r²SCAN run on Li4Pt21Cu14 (C2/m) finished: E_form = -0.26 eV per atom
r²SCAN run on TiSiAs (P4/nmm) finished: E_form = -0.66 eV per atom
r²SCAN run on Al4IrF15 (R-3c) finished: E_form = -3.38 eV per atom
HSE run on pyrochlore Y2Ti2O7 finished: E_form = -3.50 eV per atom [experiment: formation enthalpy -3874 kJ/mol (298 K)]
r²SCAN run on Pm29CdN29S (C2/m) finished: E_form = -1.64 eV per atom
HSE run on KCuHfSe3 (Cmcm) finished: E_form = -1.28 eV per atom
r²SCAN run on K7SrAl8O15N (P-1) finished: E_form = -2.71 eV per atom
r²SCAN run on CsSr6Nb16O32 (Pmm2) finished: E_form = -2.82 eV per atom
r²SCAN run on Zr3N4 (I4132) finished: E_form = -1.72 eV per atom
r2SCAN+rVV10 run on NbPS (Immm) finished: E_form = -1.00 eV per atom
r2SCAN+rVV10 run on CuGaCl4 (P-42c) finished: E_form = -1.16 eV per atom
r²SCAN run on Cu3Sc2AlO6 (C2/m) finished: E_form = -2.46 eV per atom
r²SCAN run on ordered In0.5Ga0.5W3Te3 (P-6) finished: E_form = -0.06 eV per atom
r²SCAN run on Ta6SnC5 (P-3m1) finished: E_form = -0.59 eV per atom
r²SCAN run on Li2Sc2Hf5N8 (P-3m1) finished: E_form = -1.83 eV per atom
r²SCAN run on LuZr12C8O8 (R-3m) finished: E_form = -2.09 eV per atom
r2SCAN+rVV10 run on IrCuAl2 (Fm-3m) finished: E_form = -0.62 eV per atom
r²SCAN run on CaBi4O9 (P2/c) finished: E_form = -1.41 eV per atom
r²SCAN run on rock-salt SrSe, spin-unpolarized finished: E_form = -2.38 eV per atom [experiment: SrSe (Fm-3m): formation enthalpy -385.8 kJ/mol, or -1.999 eV/atom (298 K)]
r2SCAN+rVV10 run on Lu2HfSnS6 (Fdd2) finished: E_form = -1.74 eV per atom
r2SCAN+U run on Ba2Sr2Ni8V8O31F (P1) finished: E_form = -2.30 eV per atom
GGA-PBEsol run on VW4Ge2Si (I4/mcm) finished: E_form = -0.15 eV per atom
r2SCANh run on Ga32As8P23N (C222) finished: E_form = -0.51 eV per atom
r2SCAN+rVV10 run on Be2W3P4N12 (Cmcm) finished: E_form = -0.88 eV per atom
r²SCAN run on ordered Rb2SrTa1.5Nb0.5O7 (Amm2) finished: E_form = -2.95 eV per atom
r²SCAN run on α-FeP4 (P21/c) finished: E_form = -0.34 eV per atom
r²SCAN run on Na4Li3Ag2Mg3Te8 (P3m1) finished: E_form = -0.94 eV per atom
r²SCAN run on MoAu2B4 (P-3m1) finished: E_form = 0.10 eV per atom
r2SCAN+rVV10 run on Y2CTe (R-3m) finished: E_form = -1.11 eV per atom
GGA-PBEsol run on CeZr5C4N2 (P21/m) finished: E_form = -1.20 eV per atom
r²SCAN run on PdTi8As4Te8 (R-3m) finished: E_form = -0.88 eV per atom
r2SCAN+rVV10 run on Ba2Ac2GeSe2S (Pmma) finished: E_form = -1.99 eV per atom